Computed values

detailed balance with unit sticking on optB88-vdW//rev-vdW-DF2 gives CH3I adsorbed on Al-terminated NiAl(100) (remark: the same calculation in rev-vdW-DF2 missed its lab check on binding energies) a log10 of the desorption rate constant in s⁻¹ (200 °C) of 7.3, a log10 of the desorption rate constant in s⁻¹ (300 °C) of 8.5 and a log10 of the desorption rate constant in s⁻¹ (400 °C) of 9.4.